Ir5Fe (space group C2/m) by DFT (r2SCAN) => B0 330 GPa